low-density a-InGaZnO4 model with ρ = 5.53 g·cm⁻³, Zn atom (bonded to 4 O at 1.93 to 2.02 Å), defect-free, quenched sample 6 / LAK on r²SCAN geometries (remark: such values missed their lab check; a learned potential made the glass) / C_Q(⁶⁷Zn) -26.5 MHz